Task: estimate the r2SCAN result for ruthenium substituting for Si at the Σ9 (221)[1-10] symmetric tilt grain boundary in fluorite CoSi2 (0.79 solute atoms per nm²).
Answer: d_min(Ru-Si) 2.36 angstrom, d_min(Ru-Co) 2.64 angstrom, Bader charge of the Ru solute -0.47 e and solute-induced expansion normal to the boundary (relative to the clean boundary) -0.02 angstrom